Calculated properties

crystal, system, theory, remark, lowest principal value of the static dielectric constant κ, second-largest principal static dielectric constant, highest principal value of the static permittivity tensor
rocksalt SrO with 8 Sr replaced by Ba in a supercell of 16 formula units, "monodomain at 0 K and constant strain, one unstressed quasi-random configuration, SG P1, pseudocubic lattice parameters a ≤ b ≤ c", r²SCAN+rVV10 with PBEsol's Born charges and ε∞, this method missed its lab check, 33.4, 37.5, 42.6
"coherent, periodic (001) multilayer of perovskite-phase SrTiO3 and CaTiO3", "1 and 3 cation planes in turn, stress-free, space group Pmc21, pseudocubic axes a ≤ b, single domain at 0 K and fixed strain", r²SCAN+rVV10 with PBEsol's Born charges and ε∞, this method missed its lab check; functionals disagree over twofold along one direction; omits the quantum motion that keeps real SrTiO3 non-polar, 158, 230, 337
perovskite SrZrO3 with 1 La for Sr and 1 N for O in 8 formula units, "lowest arrangement found, stress-free, space group Pm, pseudocubic axes a ≤ b ≤ c, single domain at 0 K and fixed strain", DFT-LDA, "the same calculation in r2SCAN+rVV10 missed its lab check; the cell is polar, so this may be a frozen ferroelectric's response", 32.9, 34.9, 37.8